PBEsol predicts that Cr2Co2NiPt3 (Fmmm) (remark: doubtful) has an energy of mixing from CrCoPt2 and CrCoNi2 in the P4/mmm structure of 13.45 meV/atom, a Poisson's ratio (Hill average) of 0.247, a longitudinal speed of sound in a polycrystal of 5.438 km/s, a transverse speed of sound in a polycrystal of 3.151 km/s and an elastic Debye temperature of 446.9 K.